Calculated properties

formula & system & method & remark & result \\
\hline
InGaZnO$_{4}$ in the amorphous state & In atom (neighbours O at 2.11, 2.12, 2.20 and 2.24 Å; H at 1.78 Å; nearest metal Zn at 3.01 Å; 1.78 Å from the defect) at an O vacancy holding one H (charge -1; as H on metal; the missing O was bonded to 2 In and 1 Zn; nearest metals In at 2.0 Å, In at 2.1 Å, Zn at 2.4 Å, Ga at 2.8 Å and Ga at 2.9 Å) & DFT-r2SCAN & such values missed their lab check, which had only other elements; a learned potential made the glass; metals trap two of the electrons, and in HSE06 such forms are almost never as stable as charge +1 & indium-115 quadrupolar coupling C_Q 305 MHz; η (EFG) 0.32 \\
amorphous ternary oxide containing indium and zinc in a mole ratio of 1 to 1 & In atom (bonded to 6 O at 2.11 to 2.26 Å), sample 2, generated by quenching, no defect introduced & HSE06 on r2SCAN geometries & such values missed their lab check, which had only other elements; a learned potential made the glass & indium-115 quadrupolar coupling C_Q -146 MHz \\
amorphous ternary oxide containing indium and gallium in a mole ratio of 1 to 5 & In atom (bonded to 5 O; 3.57 Å from the defect) at an O vacancy holding one H (charge +1; as H on metal; the missing O was bonded to 1 In and 3 Ga; nearest metals Ga at 2.0 Å, In at 2.3 Å, Ga at 2.4 Å, Ga at 2.9 Å and In at 3.6 Å) & DFT-r2SCAN & such values missed their lab check, which had only other elements; a learned potential made the glass & indium-115 quadrupolar coupling C_Q -150 MHz; η (EFG) 0.55 \\
amorphous multicomponent oxide with In, Ga and Zn cations in a mole ratio of 4:2:3 & In atom (bonded to 5 O; 3.36 Å from the defect) at an O vacancy (charge 0; the missing O was bonded to 3 In; nearest metals In at 1.5 Å, In at 2.1 Å, In at 2.5 Å, Zn at 2.8 Å and Zn at 3.3 Å) & LAK on r2SCAN geometries & such values missed their lab check, which had only other elements; a learned potential made the glass & indium-115 quadrupolar coupling C_Q -77 MHz \\
amorphous multicomponent oxide with In, Ga and Zn cations in a mole ratio of 1:1:2 & In atom (bonded to 6 O at 2.10 to 2.39 Å), sample 1, generated by quenching, no defect introduced & LAK on r2SCAN geometries & such values missed their lab check, which had only other elements; a learned potential made the glass & indium-115 quadrupolar coupling C_Q -104 MHz \\
amorphous multicomponent oxide with In, Ga and Zn cations in a mole ratio of 2:1:2 & In atom (bonded to 5 O; to 6 O without the defect; 2.29 Å from the defect) at an O vacancy (charge +2; the missing O was bonded to 3 In and 1 Zn; nearest metals In at 2.1 Å, Zn at 2.1 Å, In at 2.3 Å, In at 2.7 Å and In at 3.3 Å) & LAK on r2SCAN geometries & such values missed their lab check, which had only other elements; a learned potential made the glass; the sign means little, as η is near 1 & indium-115 quadrupolar coupling C_Q -121 MHz \\
amorphous multicomponent oxide with In, Ga and Zn cations in a mole ratio of 1:1:4 & In atom (bonded to 4 O; to 5 O without the defect; 1.59 Å from the defect) at an O vacancy holding one H (charge -1; as H on metal; the missing O was bonded to 1 In, 1 Ga and 2 Zn; nearest metals Zn at 1.6 Å, In at 1.6 Å, Zn at 2.1 Å, Zn at 2.4 Å and Ga at 2.9 Å) & DFT-r2SCAN & such values missed their lab check, which had only other elements; a learned potential made the glass; it may ionize in a larger cell; metals trap two of the electrons, and in HSE06 such forms are almost never as stable as charge +1; the sign means little, as η is near 1 & indium-115 quadrupolar coupling C_Q -206 MHz; η (EFG) 0.98 \\
amorphous In-Ga-Zn oxide (In:Ga:Zn = 3:1:2) & In atom (bonded to 5 O; to 6 O without the defect; 2.42 Å from the defect) at an O vacancy holding two H (charge 0; as two H on metals; the missing O was bonded to 2 In and 1 Ga; nearest metals Ga at 1.8 Å, In at 2.1 Å, In at 2.4 Å, Ga at 3.4 Å and Zn at 3.5 Å) & HSE06 on r2SCAN geometries & such values missed their lab check, which had only other elements; a learned potential made the glass & indium-115 quadrupolar coupling C_Q -203 MHz \\
In$_{2}$O$_{3}$ in the amorphous state & In atom (bonded to 6 O at 2.10 to 2.31 Å), sample 4, generated by quenching, no defect introduced & HSE06 on r2SCAN geometries & such values missed their lab check, which had only other elements; a learned potential made the glass & indium-115 quadrupolar coupling C_Q 174 MHz \\
amorphous multicomponent oxide with In, Ga and Zn cations in a mole ratio of 5:1:6 & In atom (bonded to 6 O at 2.08 to 2.61 Å), sample 1, generated by quenching, no defect introduced & HSE06 on r2SCAN geometries & such values missed their lab check, which had only other elements; a learned potential made the glass & indium-115 quadrupolar coupling C_Q 329 MHz \\
amorphous ternary oxide containing indium and gallium in a mole ratio of 3 to 1 & In atom (with a share of the trapped electrons; neighbours O at 2.10, 2.24, 2.28, 2.31 and 2.35 Å; nearest metal Ga at 2.83 Å; 1.9 Å from the defect) at an O vacancy (charge 0; the missing O was bonded to 2 In and 2 Ga; nearest metals Ga at 1.8 Å, In at 1.9 Å, Ga at 2.2 Å, In at 2.7 Å and Ga at 3.3 Å) & LAK on r2SCAN geometries & such values missed their lab check, which had only other elements; a learned potential made the glass; it may ionize in a larger cell & indium-115 quadrupolar coupling C_Q 171 MHz; η (EFG) 0.54 \\
amorphous In-Ga-Zn oxide (In:Ga:Zn = 2:2:1) & In atom (bonded to 5 O at 2.07 to 2.18 Å), defect-free, quenched sample 6 & r2SCAN with semicore states & such values missed their lab check, which had only other elements; a learned potential made the glass & indium-115 quadrupolar coupling C_Q 275 MHz \\
amorphous In-Ga-Zn oxide (In:Ga:Zn = 5:1:3) & In atom (bonded to 5 O; 2.75 Å from the defect) at interstitial H (charge -1; as a hydroxyl; nearest metals Zn at 2.4 Å, Ga at 2.5 Å, In at 2.6 Å, In at 2.7 Å and In at 2.8 Å) & LAK on r2SCAN geometries & such values missed their lab check, which had only other elements; a learned potential made the glass; metals trap two of the electrons, and in HSE06 such forms are almost never as stable as charge +1 & indium-115 quadrupolar coupling C_Q -371 MHz \\
amorphous multicomponent oxide with In, Ga and Zn cations in a mole ratio of 3:2:1 & In atom (with a share of the trapped electrons; neighbours O at 2.05, 2.10 and 2.24 Å; nearest metal Ga at 2.62 Å; 2.09 Å from the defect) at an O vacancy holding one H (charge -1; as H on metal; the missing O was bonded to 2 In, 1 Ga and 1 Zn; nearest metals Ga at 2.1 Å, In at 2.1 Å, Zn at 2.4 Å, In at 2.5 Å and In at 3.6 Å) & HSE06 on r2SCAN geometries & such values missed their lab check, which had only other elements; a learned potential made the glass; metals trap two of the electrons, and in HSE06 such forms are almost never as stable as charge +1; includes a lasting rearrangement of the glass & indium-115 quadrupolar coupling C_Q -449 MHz; η (EFG) 0.70 \\
amorphous multicomponent oxide with In, Ga and Zn cations in a mole ratio of 10:1:1 & In atom (bonded to 4 O at 2.04 to 2.17 Å), sample 2, generated by quenching, no defect introduced & r2SCAN with semicore states & such values missed their lab check, which had only other elements; a learned potential made the glass & indium-115 quadrupolar coupling C_Q 292 MHz \\
amorphous In-Zn oxide (In:Zn = 1:2) & In atom (bonded to 6 O at 2.14 to 2.27 Å) (the lower in coupling of 2 such), defect-free, quenched sample 2 & HSE06 on r2SCAN geometries & such values missed their lab check, which had only other elements; a learned potential made the glass & indium-115 quadrupolar coupling C_Q -154 MHz \\
amorphous In-Ga-Zn oxide (In:Ga:Zn = 3:1:1) & In atom (bonded to 6 O; to 7 O without the defect; 3.04 Å from the defect) at interstitial H (charge -1; as H on metal; nearest metals In at 2.0 Å, In at 2.0 Å, In at 2.8 Å, In at 2.9 Å and In at 3.0 Å) & HSE06 on r2SCAN geometries & such values missed their lab check, which had only other elements; a learned potential made the glass; usually not the lowest form at this charge; includes a lasting rearrangement of the glass & indium-115 quadrupolar coupling C_Q 152 MHz \\
amorphous multicomponent oxide with In, Ga and Zn cations in a mole ratio of 1:3:2 & In atom (bonded to 6 O; to 5 O without the defect; 2.92 Å from the defect) at interstitial H (charge +1; as a hydroxyl; nearest metals Ga at 2.3 Å, Zn at 2.7 Å, In at 2.7 Å, Ga at 2.9 Å and In at 2.9 Å) & HSE06 on r2SCAN geometries & such values missed their lab check, which had only other elements; a learned potential made the glass & indium-115 quadrupolar coupling C_Q 277 MHz \\
amorphous multicomponent oxide with In, Ga and Zn cations in a mole ratio of 4:1:1 & In atom (bonded to 4 O; 3.49 Å from the defect) at an O vacancy holding one H (charge +1; as H on metal; the missing O was bonded to 1 In and 2 Ga; nearest metals Ga at 1.8 Å, In at 2.3 Å, Ga at 2.7 Å, In at 3.6 Å and In at 3.6 Å) & DFT-r2SCAN & such values missed their lab check, which had only other elements; a learned potential made the glass & indium-115 quadrupolar coupling C_Q 161 MHz; η (EFG) 0.19 \\
amorphous ternary oxide containing indium and zinc in a mole ratio of 5 to 1 & In atom (bonded to 6 O at 2.12 to 2.53 Å), sample 1, generated by quenching, no defect introduced & DFT-r2SCAN & such values missed their lab check, which had only other elements; a learned potential made the glass & indium-115 quadrupolar coupling C_Q 273 MHz; η (EFG) 0.26 \\
amorphous ternary oxide containing indium and gallium in a mole ratio of 1 to 1 & In atom (bonded to 5 O; 3.84 Å from the defect) at an O vacancy (charge 0; the missing O was bonded to 1 In and 3 Ga; nearest metals In at 1.5 Å, Ga at 1.6 Å, Ga at 2.7 Å, Ga at 2.7 Å and Ga at 3.1 Å) & HSE06 on r2SCAN geometries & such values missed their lab check, which had only other elements; a learned potential made the glass; includes a lasting rearrangement of the glass & indium-115 quadrupolar coupling C_Q -132 MHz \\
amorphous In-Ga-Zn oxide (In:Ga:Zn = 2:1:1) & In atom (bonded to 6 O at 2.10 to 2.44 Å), defect-free, quenched sample 4 & HSE06 on r2SCAN geometries & such values missed their lab check, which had only other elements; a learned potential made the glass & indium-115 quadrupolar coupling C_Q -187 MHz \\